Calculated properties

We ran RPBE ΔSCF on r2SCAN+rVV10 geometries on a surface Cu atom (bonded to 8 Cu, and to Cl of the adsorbate; 0.1 Å above the adsorbate-free surface's top heavy atom; one of 4 alike) beside adsorbed atomic Cl on clean (100) surface of copper (adsorption density 0.99 nm⁻²) and found that its core-level Cu 2p3/2 binding energy (from the Fermi level, calibrated to one measured line) is 932.51 eV and its core-level Cu 2p3/2 binding-energy shift (relative to the substrate's own line) is -0.30 eV.